Computed values

Crystal, Space group, Case, Functional, Result
Cu₅Au₃Te, Cmcm, -, r²SCAN, mean atomic volume 16.3 Å3/atom
Sr₃Zn₂As₂Se₂, R-3m, neutral vacant Se site (Va_Se), r2SCAN+rVV10, vacancy-induced Δμ_tot 0.12 Bohr magnetons
Li₇GaNb₂O₁₀, P-1, -, r²SCAN, EST (electron) 0.98 eV; depth of the electron polaron state below the conduction band minimum 2.30 eV; E_CBM − E_level for an electron self-trapped on niobium 2.30 eV
Bi₂SeS₂, C2/m, -, r2SCAN+D4, density ρ 6.62 g/cm^3; E_compound − E_competing phases 42 meV atom⁻¹
CuZn₆AlTe₂S₆, Cm, -, r²SCAN, density ρ 4.52 g/cm^3; cohesive energy 3.21 eV atom⁻¹
Ca₈NbMo₇O₃₂, P-4, -, r2SCAN+U, enthalpy of formation -2.68 eV atom⁻¹
Cr₂Ti₂V₂O₉, P-3c1, -, HSE06, net magnetization 0.00 μB/atom
Sr₇ZnMn₁₆F₄₈, P31m, anion: F, HSE06, reaction energy for hydrolysis to HF 0.38 eV per H₂O